Q: What does optB88-vdW give for monoclinic Sc6GeTe4S [C2/m, #12] (remark: doubtful: it includes the strain energy of another functional's geometry)?
A: The formation energy per atom is -1.30 eV/atom.

Q: What does PBEsol give for monoclinic In3BN2As2 [Cm, #8]?
A: The formation energy per atom is 0.03 eV/atom.